DFT results

## pristine GaAs(110), surface As atom (bonded to 3 Ga, and to Al of the adsorbate; 0.2 Å below the adsorbate-free surface's top heavy atom) beside intact adsorbed AlMe2(OiPr), surface concentration Γ = 0.74 nm⁻²
HSE06 ΔSCF on r2SCAN+rVV10 geometries results
remark: its lab check passed, but had no case like this; its calibration, in a metal, may not carry over
core-level As 3d5/2 binding energy (from the vacuum level of the adsorbate-free surface, calibrated to one measured line): 45.87 eV

## pristine Al(111), ordered monolayer of the alcohol C18H38O (R-OH → RO* + ½ H2, R = octadecyl), surface density 3.63 molecules per nm², 1 in each cell
rev-vdW-DF2 results
remark: this kind of calculation missed its lab check; such tilts were far too large
tilt of the tails from the surface normal: 49 degrees

## gas-phase protolysis Nb((CH3)3CN)(N(CH3)2)3 + HI → Nb((CH3)3CN)(N(CH3)2)2I + HN(CH3)2
collision theory for hard spheres 5 Å across results
remark: not checked against measurements; no saddle was found, and the real rate may be far lower
log10 of an upper bound on the rate constant in cm³ molecule⁻¹ s⁻¹ (100 °C, high-pressure limit): -9.6
log10 of an upper bound on the rate constant in cm³ molecule⁻¹ s⁻¹ (200 °C, high-pressure limit): -9.6
log10 of an upper bound on the rate constant in cm³ molecule⁻¹ s⁻¹ (300 °C, high-pressure limit): -9.5
log10 of an upper bound on the rate constant in cm³ molecule⁻¹ s⁻¹ (400 °C, high-pressure limit): -9.5

## gaseous MoCl5(thf), name: pentachloro(tetrahydrofuran)molybdenum
r2SCAN-D4//ωB97X-D3(BJ) results
remark: not checked against measurements
vertical ionization energy: 8.13 eV
adiabatic ionization energy: 8.10 eV
vertical electron affinity: 3.13 eV
adiabatic electron affinity: 3.49 eV
anion vertical detachment energy: 3.54 eV

## the gas-phase ligand exchange AlF3 + Al(N(CH3)2)3 → Al(N(CH3)2)F2 + Al(N(CH3)2)2F
ωB97X-D3(BJ) results
Al-F distance (reacting bond in the first reactant): 1.64 Å
Al-F Mayer bond order (reacting bond in the first reactant): 1.15
Hirshfeld charge on the Al in the first reactant: 0.86 e
Al-N distance (reacting bond in the second reactant): 1.78 Å
Al-N Mayer bond order (reacting bond in the second reactant): 1.11
Hirshfeld charge on the Al in the second reactant: 0.58 e

## C in Fd-3m, As on C's site next to interstitial C, in its lowest form at each charge
DD-r2SCAN results
transition level above valence band (0/-1): 4.49 eV
pressure coefficient of the transition level's height above the valence band (0/-1): 2 meV/GPa
pressure coefficient of the transition level's depth below the conduction band (0/-1): 4 meV/GPa

## initially bare W(110), after adsorbing 14.2 Br per nm², removal of one surface atom as WBr3(g), 0.85 nm² cell
RPBE//r2SCAN+rVV10 results
remark: not checked against measurements; a rebuilt layer, which a real surface needn't reach; an upper bound
removal energy (at the easiest site found, with any ligands taken from the surface): -0.14 eV

## a-Ga-Zn-O (cation ratio Ga:Zn = 1:2), Ga atom (bonded to 5 O at 1.86 to 2.04 Å), defect-free quenched configuration #6
r2SCAN with semicore states results
remark: such values missed their lab check; a learned potential made the glass; the sign means little, as η is near 1
quadrupole coupling C_Q of ⁷¹Ga: -9.2 MHz

## perovskite SrTiO3 with 4 Ca for Sr in 8 formula units, one quasi-random cell, (111) film clamped to the lattice of SrRuO3, space group P1, pseudocubic axes a ≤ b ≤ c
DFT-LDA results
remark: not checked against measurements; the perovskite cell's tilts and polarity may come from its cation order
largest deviation of a cell angle from 90°: 1.0 degrees

## hexagonal gallium(III) nitride, Nᵢ–Nᵢ complex, charge 0, C1 symmetry, local vibrational mode: the highest of 7 found about its light atoms, shared by the defect's N and N
r2SCAN meta-GGA results
isotope shift of the harmonic wavenumber (¹⁵N in place of ¹⁴N at both of the defect's N): -52.5 cm-1

## the aqueous cleavage of the Ge-Si bond of GeH2(OH)-SiH3 (a cluster model of SiGe) by F⁻ with NH4⁺, 3 further explicit waters, etchant at 1 mol/L, its parts already together, an alternative to the lowest path found, direct path with no adduct
ωB97M-V/C-PCM//B3LYP-D4 results
remark: this method missed its lab check; rough, as a constrained structure stands in for a saddle; ωB97M-V's barriers for Ge and SiGe are far above those from measured etch rates
Gibbs energy barrier at 25 °C (largest rise from the reactants or any minimum reached first): 137.3 kJ/mol

## platinum in Fm3̄m, #225, interstitial I (Iᵢ) diffusion, via a kick-out step in which I replaces a lattice Pt atom
PBEsol on rescaled r2SCAN geometries results
remark: not checked against measurements; run without spin, though r2SCAN would give the crystal moments; the small cell strains the interstitial, raising its energy; the small cell strains the saddle, raising its energy
migration barrier for diffusion in three dimensions (without zero-point energy): 0.62 eV
migration barrier for diffusion in three dimensions (with zero-point energy from r2SCAN): 0.61 eV

## β-Ga2O3 in C2/m, Be on Ga's site next to In on Ga's site, charge 0, spin 1/2, on the Ga site with 4 O at a mean 1.84 Å and the Ga site with 6 O at a mean 2.00 Å, about C1 symmetry, nucleus: O with 1 Be at 1.84 Å, 1 Ga at 2.10 Å and 1 In at 2.22 Å, with the most spin
DD-PBE0 on HSE06 geometries results
isotropic ¹⁷O hyperfine coupling a: -51.7 MHz
axial ¹⁷O hyperfine coupling b (A∥ = a + 2b): -132 MHz
quadrupole coupling eQVzz/h of ¹⁷O: -14.1 MHz
net spin on the atom (in its Voronoi cell): 0.900 electrons

## tantalum hemicarbide in P3̄m1, #164, interstitial Be (Beᵢ) diffusion
r2SCAN meta-GGA results
remark: not checked against measurements
migration barrier (within the (001) plane): 3.30 eV
upper bound on the migration barrier (in all three dimensions): 4.39 eV
solution energy at the highest saddle (against bulk Be): 5.22 eV

## Ga–O bond scission in Ga(OH)₂(H₂O)–OIn(OH)₂(H₂O) (cluster model of In-, Ga-, Zn- or Sn-based oxides like IGZO or ITO) by H₃PO₄ in water, 3 additional explicit waters, etchant concentration 1 mol/L, via initial coordination of the entering group to the metal
ωB97M-V/C-PCM//B3LYP-D4 results
remark: this method missed its lab check; the metal has fewer neighbors than in many solids, so may react far more easily than its film; the metal may hold too few waters; ωB97M-V's barriers on metals are below measured ones; forms with a further bridge, which can be much lower, were left out
log10 of the Eyring rate per bond in s⁻¹ (25 °C, 1 mol/L of etchant): 6.0

## single calcium adatom on suspended monolayer MoSe₂ (1H polytype) without defects, where the adatom comes to rest
r2SCAN+rVV10 results
Bader charge of Ca: 1.11 e
shortest Ca-Se distance: 2.85 Å

## a-In-Zn-O (cation ratio In:Zn = 1:3), In atom (bonded to 6 O; 3.89 Å from the defect) at an O vacancy holding one H (charge -1; as H on metal; the missing O was bonded to 1 In and 3 Zn; nearest metals Zn at 1.3 Å, In at 2.0 Å, Zn at 2.1 Å, Zn at 2.3 Å and Zn at 3.1 Å)
r2SCAN meta-GGA results
remark: not checked against measurements; a learned potential made the glass; it may ionize in a larger cell; metals trap two of the electrons, and in HSE06 such forms are almost never as stable as charge +1; without the cell's charged background, about 0.2 eV higher per unit of positive charge; with the core hole its sign may differ
initial-state In 1s binding-energy shift (relative to its element's mean in the defect-free film): 0.02 eV
initial-state In 1s binding-energy shift (relative to the same atom without the defect): -0.14 eV

## hexagonal boron nitride, O_{N}–Si_{B} complex, defect charge -2, lattice constants taken from experiment
r2SCAN meta-GGA results
remark: such values missed their lab check, which had only other elements
initial-state B 1s binding-energy shift from the perfect crystal (one atom 1.9 Å from the defect's centre, the lower in value of 2 sorts there): -1.78 eV
initial-state B 1s binding-energy shift from the perfect crystal (one atom 1.9 Å from the defect's centre, the higher in value of 2 sorts there): -0.88 eV
initial-state B 1s binding-energy shift from the perfect crystal (one atom 2.5 Å from the defect's centre): -1.49 eV
initial-state B 1s binding-energy shift from the perfect crystal (one atom 2.9 Å from the defect's centre): -1.39 eV
initial-state B 1s binding-energy shift from the perfect crystal (one atom 3.0 Å from the defect's centre): -2.38 eV
initial-state B 1s binding-energy shift from the perfect crystal (one atom 3.1 Å from the defect's centre): -1.15 eV

## the aqueous cleavage of the Si-Si bond of Si(SiH3)F2-SiH3 (a cluster model of silicon) by HF2⁻, 6 further explicit waters, etchant at 1 mol/L, associative path
PBE0-D3(BJ)/SMD//B3LYP-D4 results
remark: this method missed its lab check
Gibbs energy of the reactant complex relative to the separated reactants (25 °C): 25.0 kJ/mol
Gibbs energy of the first transition state relative to the separated reactants (Si-F forms, 25 °C): 34.0 kJ/mol
Gibbs energy of the first intermediate relative to the separated reactants (adduct, 25 °C): 4.6 kJ/mol
Gibbs energy of the second transition state relative to the separated reactants (Si-F forms and H transfer, 25 °C): 41.3 kJ/mol
Gibbs energy of the second intermediate relative to the separated reactants (adduct, 25 °C): 17.2 kJ/mol
Gibbs energy of the third intermediate relative to the separated reactants (with the bond broken and a new group on the center, 25 °C): 34.8 kJ/mol

## the reaction Ni(CH2CHCH2)2* → Ni(CH2CHCH2)(CH2CCH2)* + H* on Ni-terminated δ-Ni2Si(100) (axes b < a < c) precovered with 22.9 Ni per nm², 1.05 nm² cell
harmonic transition-state theory on optB88-vdW//rev-vdW-DF2 results
remark: the same calculation in rev-vdW-DF2 missed its lab check on clean surfaces' barriers; close to its periodic image, so may depend on the cell's size; an adsorbed state may be short-lived; the program warned about an electronic state; only an estimate, as no saddle converged; may be too fast, as any rise to the separated fragments isn't counted
log10 of the forward rate constant in s⁻¹ (200 °C): 3.0
log10 of the forward rate constant in s⁻¹ (300 °C): 4.7
log10 of the forward rate constant in s⁻¹ (400 °C): 5.9

## epitaxial Al₀.₂₅Ga₀.₇₅N on GaN(0001) with no misfit strain relaxation, N atom (bonded to 4 Ga at 1.92 to 1.97 Å; 3.2 Å from the defect's centre; 4.2 Å into the GaN from the interface at the Ga face (0001) of GaN) at an N vacancy (charge -1; 4.2 Å into the GaN from the interface at the Ga face (0001) of GaN) in a stack
PBEsol ΔSCF on HSE06 geometries results
remark: atoms' shifts narrowly missed their lab check; one small model of the interface; the alloy is an ordered stand-in
core-level N 1s binding-energy shift (relative to the mean line inside the GaN without the defect): -0.54 eV
initial-state part of the N 1s shift (relative to the mean line inside the GaN without the defect): -0.42 eV
final-state (screening) part of the N 1s shift (relative to the mean line inside the GaN without the defect): -0.12 eV

## a-Ga-Zn-O (cation ratio Ga:Zn = 5:1), O atom (neighbours Ga at 1.85 Å (which has 4 O), Ga at 1.96 Å (4 O), Zn at 2.01 Å (4 O), Ga at 2.25 Å (5 O); 3.12 Å from the defect) at an O vacancy (charge +2; the missing O was bonded to 1 Ga and 2 Zn; nearest metals Ga at 2.3 Å, Zn at 2.9 Å, Ga at 2.9 Å, Zn at 2.9 Å and Ga at 3.3 Å)
r2SCAN with a full core hole results
remark: such values missed their lab check; a learned potential made the glass
shift of the onset of the O K-edge absorption (relative to the same atom without the defect): -0.03 eV
shift of the centroid of the O K-edge absorption (relative to the same atom without the defect): 0.17 eV

## zinc blende gallium(III) phosphide in F4̄3m, #216, Nb_{Ga} center, net magnetization 1 μB (q = +1), 2 μB (q = 0)
DD-r2SCAN + one-dimensional multiphonon theory with HSE06 coupling results
remark: other routes probably dominate; such values missed their lab check badly, and real capture can be far faster
direct multiphonon capture cross-section at 300 K (hole capture at charge 0): 5.5e-21 cm²

## hydroxylated (101) face of α-cristobalite SiO₂ with 4.9 OH nm⁻² present as single silanols, band of the antisymmetric Si-O stretch of O bonded to two Si (one mode per cell) at the reacting site before the step O-SiMe3* + ZnEt2 → O-ZnEt* + SiMe3Et (earlier: SiMe3(NMe2) binds at O-H and loses NMe2 as HNMe2), cell area 1.6 nm²
DFT (PBEsol) results
remark: not checked against measurements
infrared intensity (per cell, field normal to the surface): 310 km/mol

## reaction MoH2Cp2* → MoHCp2* + H* on Si-terminated tetragonal MoSi2(112) precovered with 7.3 H per nm², surface cell area 1.65 nm²
rev-vdW-DF2 results
remark: this method missed its lab check on clean surfaces' barriers; the surface itself rearranges; any barrier to entering the layer is left out
energy of the transition state relative to the gas-phase reactant: -0.77 eV

## zinc blende ZnSe, Cl_{Se}–N_{Se} complex, charge 0, Cs symmetry, local vibrational mode: the highest of 4, mainly a stretch of Zn-N
HSE06 at r2SCAN's lattice results
harmonic wavenumber (64-site cell, one k-point): 601 cm-1

## amorphous Ta₃N₅ with one added Ir atom, in charge state +2, mean value across supercells
HSE06 on r2SCAN geometries results
remark: not checked against measurements; a learned potential made the glass; a lower path may be missing; charge or spin leaves the guest in some cells
barrier to migrate 10 Å from its lowest site: 2.60 eV

## sapphire (aluminium oxide), N_{O}–Zn_{Al} complex, lowest formation energy configuration for each q
HSE06 hybrid DFT results
remark: the supercell may bias an open shell's anisotropy; not checked against measurements
change in formation energy at a hydrostatic volume change of -1.5% (charge -1, Fermi level at the valence band top): 191 meV
change in formation energy at a hydrostatic volume change of +1.5% (charge -1, Fermi level at the valence band top): -188 meV
change in formation energy at -2% biaxial strain in the (001) plane (charge -1, Fermi level at the valence band top): 378 meV
change in formation energy at +2% biaxial strain in the (001) plane (charge -1, Fermi level at the valence band top): -603 meV
change in formation energy at -1% strain under uniaxial stress along [100] in the most favourable orientation (charge -1, Fermi level at the valence band top): 63 meV
change in formation energy at +1% strain under uniaxial stress along [100] in the most favourable orientation (charge -1, Fermi level at the valence band top): -110 meV

## α-germanium monoselenide, Si_{Se} center, chemical potentials referenced to the elemental phases
HSE06 hybrid DFT results
remark: not checked against measurements
formation energy with Fermi level at valence band top (charge +2): 1.98 eV

## one adsorbed F atom on an Mg(0001) substrate
DFT (PBEsol) results
remark: the same calculation in r2SCAN+rVV10 missed its lab check on barriers
hopping diffusion barrier in the easiest direction: 0.224 eV

## amorphous In-Zn oxide (In:Zn = 1:5), Zn atom (bonded to 4 O; 3.73 Å from the defect) at an O vacancy (charge 0; the missing O was bonded to 1 In and 3 Zn; nearest metals Zn at 1.5 Å, Zn at 2.0 Å, Zn at 2.4 Å, In at 2.5 Å and Zn at 3.1 Å)
LAK on r2SCAN geometries results
remark: such values missed their lab check; a learned potential made the glass
quadrupole coupling C_Q of ⁶⁷Zn: 13.2 MHz

## bixbyite Y2O3, Mn on Y's site, on the Y site with 6 O neighbours at a mean 2.28 Å, net spin 3 μB at charge +1 and 4 μB at charge 0
HISS results
remark: such barriers missed their lab check, and real ones can be far lower
Marcus capture barrier (electron capture at charge +1): 1.04 eV